Calculated properties

compound	case	functional	remark	domain wall energy (negative if stripe domains are favored) [meV/Å]	polar displacement ratio u_max/u_0 (peak between walls over uniform layer)
an uncharged 180° domain wall in a CuInP2S6-type monolayer of CuYP2S6	started between two rows of mobile ions, two walls per 2 cells	DFT-PBEsol	not checked against measurements; the wall may be at a saddle, and functionals differ widely	-7.89	1.06
an uncharged 180° domain wall in an SnS-type monolayer of SnGeSe2 (Ge and Se above, Sn and Se below)	started on a row with an upper metal, two walls per 6 cells	DFT (LDA)	not checked against measurements; the wall may be at a saddle, and functionals differ widely	25.89	0.84
uncharged 180° domain wall in an NbOI2-type monolayer of NbOClBr (Cl and Br on alternate bridges, with the metals paired across Cl)	started between two pairs of chains, two walls per 2 cells	r²SCAN+rVV10	not checked against measurements; the wall may be at a saddle, and functionals differ widely	0.16	0.99
uncharged 180-degree domain wall in monolayer PbSnS2 with the SnS structure (Pb and S below, Sn and S above)	initialized with the wall between two rows, supercell of 10 cells with two walls	DFT (LDA)	not checked against measurements; the walls overlap; the wall may be at a saddle, and functionals differ widely	1.61	0.37
uncharged 180° domain wall in an SnS-type monolayer of GeS	at -2% strain along the armchair axis with the other axis held, started between two rows, two walls per 6 cells	r²SCAN+rVV10	not checked against measurements; the wall may be at a saddle, and functionals differ widely	177.88	1.04
uncharged 180° domain wall in an NbOI2-type monolayer of NbOClI (Cl and I on alternate bridges, with the metals paired across Cl)	started between two pairs of chains, two walls per 2 cells	r²SCAN+rVV10	not checked against measurements; the wall may be at a saddle, and functionals differ widely	-0.02	0.99